Computed values

ordered NiGe0.25Si0.75 in No. 146, As_Ge defect, 1 in 4
functional: r²SCAN
substitution energy: 0.62 eV

A-lanthanum sesquioxide, Y_La defect, 1 in 12
functional: PET-OMat-S (machine-learned potential)
substitution energy: -0.05 eV

ordered Ga0.5Al0.5N in No. 160, Zn_Ga defect, 1 in 7
functional: PBE
substitution energy: 2.45 eV

cubic gallium(III) antimonide, Mg_Ga defect, 1 in 16
functional: PBE
remark: doubtful
substitution energy: 0.16 eV

Nb4KO5F in No. 123, C_O defect (4-fold site), 1 in 15
functional: r²SCAN
substitution energy: 5.57 eV

SiGe in Cm, Pb substituting for Ge (site 2 of 7), 1 in 21
functional: PBE
substitution energy: 1.15 eV

cubic perovskite barium zirconium oxide, Ni_Zr defect, 1 in 7
functional: PBE
remark: doubtful: it includes the strain energy of another functional's geometry
substitution energy: 9.50 eV

Sn2Si3C5 in R3m, B substituting for Si (site 2 of 3), 1 in 9
functional: MACE-MPA-0+D3(BJ) (machine-learned potential)
substitution energy: 1.87 eV

ordered GaTe0.25Se0.75 in No. 156, Hg_Ga defect (site 2 of 4), 1 in 16
functional: LDA
remark: doubtful: it includes the strain energy of another functional's geometry
substitution energy: 0.90 eV

Mg3Zn5O8 in Cm, Al substituting for Zn (site 4 of 4), 1 in 10
functional: LDA
remark: doubtful: it includes the strain energy of another functional's geometry
substitution energy: -2.63 eV

VTi3Si8 in No. 21, Hf_Ti defect (site 2 of 2), 1 in 6
functional: optB88-vdW
remark: doubtful: it includes the strain energy of another functional's geometry
substitution energy: 0.24 eV

Al12WNbTa2 in No. 47, Ge_Al defect (site 1 of 6), 1 in 24
functional: PBEsol
substitution energy: 0.64 eV